First-principles data

Cu5CdSi8O24H4 (P-1)
functional: r2SCAN+U+rVV10
remark: the magnetic order is undecided
net magnetic moment: 0.02 μB per atom

Sr5Tl3H (I4/mcm), face: (0 0 1)
functional: r2SCAN, with faces that a learned potential relaxed and DFT didn't
formation energy of a 5 nm particle, from slabs that a learned potential relaxed and DFT didn't: -0.304 eV per atom

dicopper trioxide (Cu2O3) (Fdd2)
functional: r2SCAN
calculated band gap: 0.42 eV

Ru4Ta3O14 (P42/mnm), (103) surface
functional: r2SCAN
surface energy: 1.75 J/m²

GaCu3Ca4 (Pm)
functional: r2SCAN
density: 3.57 g/cm³
energy above competing phases: 19 meV/atom
cohesive energy: 3.06 eV/atom
states at Fermi level: 0.55 per eV per atom

Mo3Gd25O48 (R-3)
functional: r2SCAN
calculated band gap: 0.00 eV

Ni3Ge2Si (P21/c)
functional: r2SCAN
formation energy: -0.32 eV per atom

PdAsSe (P213)
functional: r2SCAN
bulk modulus: 104 GPa

WVBiO7 (P-1)
functional: r2SCAN+rVV10
formation energy: -2.19 eV per atom

Ta2Zn2NF11 (Cmmm)
functional: HSE06
calculated least direct gap: 4.93 eV
calculated band gap with spin-orbit coupling: 4.82 eV
density: 4.69 g/cm³
energy above competing phases: 24 meV/atom

GaFe8 (C2/m), (311) facet
functional: r2SCAN
work function: 4.75 eV

Zn15RhTe16 (I-42m)
functional: r2SCAN+rVV10
formation energy: -0.46 eV per atom

Al2DyLaO6 (Pmn21), (010) facet
functional: r2SCAN
remark: 4f levels left out
ionization potential: 6.02 eV

Ni2Ti2Hf (C2/m)
functional: r2SCAN
calculated band gap: 0.00 eV

Ag2MgGeO4 (C2/m)
functional: r2SCAN
volume: 11.9 Å³ per atom

Cu6Ni8Co (I4/m)
functional: r2SCAN
bulk modulus: 193 GPa

CsLaS2 (R-3m)
functional: r2SCAN
density: 4.24 g/cm³
cohesive energy: 4.81 eV/atom

Gd2GaTaO7 (Imma)
functional: r2SCAN
formation energy: -3.21 eV per atom

Bi2Ca4S7 (R-3m)
functional: HSE06+D3
net magnetic moment: 0.00 μB per atom

Ti4CuO2 (P63/mmc), (10-11) surface
functional: r2SCAN
work function: 3.67 eV

Zr4HfN (C2/c)
functional: PBEsol
formation energy: -0.68 eV per atom

W2BiYN6 (R3)
functional: the study of doping limits (r2SCAN, against HSE06's band edges)
n-type doping limit below the conduction-band bottom: 0.65 eV

Hg2Mg2Ag2Tl3LiS10 (C222), (011) facet
functional: r2SCAN
ionization potential: 5.92 eV

InZn2LiTe4 (P2221), Sb on the Te site
functional: the study of a defect (r2SCAN+rVV10, along one configuration coordinate)
room-temperature width of the acceptor's emission band: 0.34 eV
defect's Huang-Rhys factor: 17.4

Rb6Cu3MnTa2Se4S8 (Fddd)
functional: r2SCAN
volume: 28.9 Å³ per atom

pyrochlore Pt2Y2O7
functional: r2SCAN
bulk modulus: 212 GPa

Zr2MoO6 (P-1), no spin
functional: r2SCAN
formation energy: -3.05 eV per atom

ZnAg2SiO4 (Pc)
functional: HSE06
calculated band gap: 2.24 eV

PdNiSr2B2N2 (Pccm)
functional: r2SCAN
calculated band gap: 0.00 eV

RhSbSe (P213), (100) facet
functional: r2SCAN
surface energy: 0.98 J/m²

Ni2La2S (R-3m), (10-17) facet
functional: r2SCAN
surface energy: 1.04 J/m²

Ru4HgAg3O12 (P1)
functional: r2SCAN
formation energy: -0.78 eV per atom